We ran r2SCAN+rVV10 on rhombohedral Bi$_2$In$_{11}$Se$_{16}$ (R$\bar{3}$m) and found that its mean surface energy of the equilibrium shape is 0.22 J/m², its share of the equilibrium shape on its main form of face is 58 %, its flatness of the equilibrium shape is 2.8, its elongation of the equilibrium shape is 1, its sphericity of the equilibrium shape is 0.74 and its formation energy of a 5 nm particle is -0.496 eV per atom. When trigonal Zr$_5$InB$_8$Bi (P3m1) is calculated with r2SCAN+rVV10, the mean surface energy of the equilibrium shape is 0.76 J/m², the share of the equilibrium shape on its main form of face is 80 %, the flatness of the equilibrium shape is 7.47, the elongation of the equilibrium shape is 1, the sphericity of the equilibrium shape is 0.50 and the formation energy of a 5 nm particle is -0.744 eV per atom.